Computed values

With vdW-DF-cx, we obtain for InAl₂BN₄ (space group P4̄2m) (+2.4% uniaxial strain along [001]) a calculated lowest direct bandgap of 2.275 eV.
With HSE06, we obtain for Hf₂N₂Se (space group P6₃/mmc) (+1.5% biaxial strain in the (0001) plane) a calculated lowest direct bandgap of 2.676 eV, an energy relative to the unstrained structure of 7.341 meV per atom and a mean in-plane stress (negative in compression) of 5.121 GPa.
Calculations on Cs₄Pt₂S₂TeSe (space group Cm) with HSE06 yield a calculated lowest direct bandgap of 2.335 eV.
Calculations on Sr₂AlNbO₆ (space group P4/mmm) with M05-2X (remark: doubtful: the cell's symmetry or starting geometry may have kept it from a lower structure) yield a calculated lowest direct bandgap of 5.798 eV.